| crystal | symmetry | method | remark | energy of formation [eV/atom] |
|---|---|---|---|---|
| AgAlGe | F-43m | LDA | - | 0.10 |
| In2Al2AsSb3 | R3m | GAM | - | 0.18 |
| CdHgZn2Se4 | P3m1 | r2SCAN | - | -0.64 |
| CsRbNa<sub>2</sub>S<sub>2</sub> | P4mm | SOGGA11 | - | -0.78 |
| Cs<sub>3</sub>La<sub>3</sub>S<sub>3</sub>Te<sub>2</sub>Se | Cm | SevenNet-0 (machine-learned potential) | - | -1.76 |
| TiPdPtAu | I-4m2 | LDA | doubtful: it includes the strain energy of another functional's geometry | -0.66 |
| Ba<sub>2</sub>CaSbBr<sub>2</sub>Cl | P4/mmm | r2SCAN | - | -2.11 |
| Co<sub>2</sub>Ge<sub>2</sub>Si | P-3m1 | r2SCAN-L | - | -0.07 |